Formula	Space group	Functional	Remark	Au4Ag2Cd3–Au4Ag2Sn3 mixing energy (C2/m endmembers as reference) [meV/atom]
Au4Ag2Cd2Sn	C2/m, #12	r²SCAN	doubtful: the cell and its end members may not have kept one structure	6.179
Au4Ag2CdSn2	Cm	GGA-PBEsol	doubtful: the cell and its end members may not have kept one structure	5.560